aqueous [WO2(C2H2O3)(OH)2]²⁻, distorted octahedral, singlet, ligand bound by 1 alcohol O and 1 carboxyl O; ligand, in any protonation state: glycolate; B3LYP-D4/C-PCM with no outer waters; bond distance d(O–H) for the H with the most positive atomic charge 0.968 Å; zero-point energy correction 200.8 kJ/mol; coordination number of the W center 6
aqueous [Cd(C4H4O6)(OH)(H2O)2]⁻, distorted octahedral, singlet, ligand bound by 2 alcohol OH and 1 carboxyl O, protonated at coordinated alcohol O ×2; ligand, in any protonation state: L-tartrate; B3LYP-D4/C-PCM with no outer waters; bond distance d(O–H) for the H with the most positive atomic charge 0.971 Å; zero-point energy correction 398.2 kJ/mol; coordination number of the Cd center 6